FeCo2Ge [Pm-3m] was studied in DFT (LDA) (remark: doubtful), where its spin polarisation near the Fermi level equals -56.61 %.
Within MS-B86bl, the (11-20) surface of PdPtSi4 [R-3m] (thickness t = 4.1 Å) is found to have a work function of 4.41 eV.
A Pb-for-In substitution (site 2 of 6) in Al2In6P7Sb [R3m] (1 in every 18 substituted) was studied in DFT (r2SCAN), where its substitution energy equals 1.76 eV.
The (110) surface of FeLiCs2Cl6 [Fm-3m] (thickness t = 7.1 Å) was studied in r2SCAN+rVV10 (remark: not the ground state), where its magnetic moment equals 0.50 μB/atom.
Al2FeVMn4 [P4/mmm] was studied in DFT-PBEsol (remark: doubtful), where its density of states within about 0.4 eV of the Fermi level equals 0.893 states/eV per atom, its spin polarisation near the Fermi level equals -29.15 % and its largest spin moment on one atom equals 1.442 μB.
CuMgCa [P2_1/c] was studied in DFT (r2SCAN), where its density of states within about 0.4 eV of the Fermi level equals 0.533 states/eV per atom.
Within DFT (r2SCAN), the (110) surface of WVGe4 [P4/mmm] (thickness t = 4.6 Å) is found to have a work function of 4.54 eV.
Neutral H in an interstitial position in Pb2AsI [R3m] (supercell of 28 atoms) was studied in DFT-PBEsol, where its density of states within about 0.4 eV of the Fermi level equals 0.175 states/eV per atom.
Within DFT (r2SCAN), the (100) surface of InAg2Au [I4/mmm] (thickness t = 8.2 Å) is found to have a mean distance to the nearest neighbour of 2.889 Å, a distance between the film's outermost nuclei of 6.665 Å and a shortest distance between two atoms of 2.825 Å.
The (100) surface of CdNaPS4 [I-4] (thickness t = 9.6 Å) was studied in DFT-PBEsol, where its electron affinity equals 3.36 eV.
Within r2SCAN+rVV10, WTaSe4 [Pmma] is found to have a density of states within about 0.4 eV of the Fermi level of 0.433 states/eV per atom.
Within RS-DDH, a neutral O vacancy (site 2 of 2) in CaAgAsO4 [Cmcm] (28-atom cell) is found to have a calculated widest gap near the Fermi level of 4.365 eV and a calculated gap between filled and empty levels of 4.365 eV.
Within DFT (LDA), the (010) surface of Pb5S2Se3 [Immm] (thickness t = 12.1 Å) (remark: doubtful: it includes the strain energy of another functional's geometry) is found to have a surface energy of 0.36 J/m2.
The (100) surface of Ru3W [I4/mmm] (thickness t = 5.7 Å) was studied in DFT (r2SCAN), where its surface energy equals 3.39 J/m2.
Neutral H in an interstitial position in In9Sc2Ca [P4/mmm] (24-site supercell, all Δμ = 0 relative to the elemental phases) was studied in r2SCAN+D3(BJ)-ATM, where its formation energy equals 0.49 eV.
Within rev-vdW-DF2, WSnNb6S16 [Pm] is found to have an energy of mixing from Nb3WS8 and Nb3SnS8 in the R3m structure of 35.71 meV/atom.
The (010) surface of SrLaCuTe3 [P21/m] (4.4 Å film) was studied in WC (remark: doubtful: it includes the strain energy of another functional's geometry), where its surface energy equals 0.50 J/m2.
Within hybrid DFT (HSE06), a Fe-for-Si substitution in HfSiO4 [I4_1/amd] (1 in every 8 substituted) (remark: doubtful: the run may have ended in a false, metastable or unconverged electronic or spin state) is found to have a calculated widest gap near the Fermi level of 2.930 eV, a calculated gap between filled and empty levels of 2.930 eV, a net spin moment of the cell of 2 μB and a largest spin moment on one atom of 1.732 μB. As measured, undoped HfSiO4 (amorphous) has a band gap of 6.0 eV.
Within DFT-PBEsol, SnIn2SiO6 [P31m] is found to have a formation energy of -1.76 eV/atom.
A neutral Ta monovacancy in TaMnCa2O6 [P2_1/m] (supercell of 40 atoms) was studied in r2SCAN+rVV10, where its net spin moment of the cell equals 11 μB and its largest spin moment on one atom equals 2.589 μB.
Within r2SCAN+D3(BJ), a P-for-S substitution (3-fold site) in NaH2S2O4 [C2] (1 in every 8 substituted) is found to have a net spin moment of the cell of 1 μB and a largest spin moment on one atom of 0.263 μB.
Within PET-MAD-S 1.6+D3(BJ) (machine-learned potential), MgHg4Se5 [I-4m2] is found to have an elastic constant C44 of 19.83 GPa, a Poisson's ratio (Hill average) of 0.380, a longitudinal speed of sound in a polycrystal of 3.034 km/s, a transverse speed of sound in a polycrystal of 1.337 km/s and an elastic Debye temperature of 146.9 K.
Within DFT-PBEsol, Cu substituting for Au in TiAu4Zn3 [P4/mmm] (1 in 16) is found to have a substitution energy of 0.38 eV.
Neutral O in an interstitial position in chalcopyrite ZnGeN2 (32-site supercell, all Δμ = 0 relative to the elemental phases) was studied in hybrid DFT (HSE06) (remark: doubtful: it includes the strain energy of another functional's geometry), where its formation energy equals 2.07 eV.
Within DFT (r2SCAN), the (001) surface of Ni4Pt3Co2 [C2/m] (thickness t = 11.1 Å) is found to have a work function of 4.89 eV.
Within DFT (r2SCAN), the (110) surface of Ga5Co4Rh [P4/mmm] (thickness t = 6.1 Å) (remark: doubtful: the cell isn't fully relaxed) is found to have a work function of 4.81 eV.
Rb2TeBr2Cl2I2 [C2/m] was studied in hybrid DFT (HSE06), where its volume equals 39.3 Å³/atom.
Within TASK, a neutral Te monovacancy (next to 6 Pb) in Pb2SrTe3 [P-3m1] (supercell of 24 atoms) is found to have a calculated widest gap near the Fermi level of 1.501 eV and a calculated gap between filled and empty levels of 1.501 eV.
MoRh4 [I4/mmm] was studied in HISS, where its calculated band gap equals 0.00 eV.
Within HISS, the (100) surface of CrB [Cmcm] (5.8 Å film) (remark: doubtful: it includes the strain energy of another functional's geometry) is found to have a surface energy of 4.54 J/m2.
Hg3MgTe4 [Pmn2_1] was studied in HISS, where its calculated widest gap near the Fermi level equals 1.132 eV and its calculated gap between filled and empty levels equals 1.132 eV.
A neutral Ca monovacancy in In5AgCa2 [I4/mmm] (supercell of 32 atoms) was studied in DFT-PBEsol, where its density of states within about 0.4 eV of the Fermi level equals 0.483 states/eV per atom.